Simulation summary

According to DFT-PBEsol, the (110) surface of ZrPtGe (F-43m) (8.7 Å film) (remark: doubtful: the gap is so narrow that the bands may be crossed or inverted) has a calculated band gap of 0.02 eV.

At the r2SCAN+D4 level, MgCd2Zn3O6 (P31m) shows a bulk modulus of 130 GPa.

According to DFT (r2SCAN), the (112̄0) surface plane of calcium silver arsenide (CaAgAs) (No. 194) (4.4 Å thick film) has a mean distance to the nearest neighbour of 2.731 Å, a distance between the film's outermost nuclei of 2.530 Å and a shortest distance between two atoms of 2.604 Å.

According to DFT (LDA), the (100) surface plane of Ni₃Sn intermetallic (No. 59) (10.5 Å thick film) (remark: doubtful) has a density of states within about 0.2 eV of the Fermi level of 0.913 states/eV per atom.

At the EAM (force field) level, CoPdNi (I4mm) shows a shear modulus (Hill average) of 55.89 GPa, a Young's modulus (Hill average) of 150.6 GPa, an elastic constant C11 of 256.9 GPa, an elastic constant C12 of 95.52 GPa, an elastic constant C13 of 145.9 GPa and an elastic constant C33 of 191.1 GPa.

According to DFT-PBEsol, Na substituting for Hf in HfTi4N5 (R-3m) (1 in 4) has a substitution energy of 2.16 eV.

At the HSE06@PBE level, V_{S}× (site 1 of 3) in 6H-ZnS (36-atom host supercell) shows a calculated widest gap near the Fermi level of 2.619 eV and a calculated gap between filled and empty levels of 2.619 eV. When undoped ZnS (6H, P63mc) is measured, the band gap is 3.84 eV.

According to Stillinger-Weber (force field), Hg₂SeS (No. 115) has a volume of 26.6 Å³ per atom.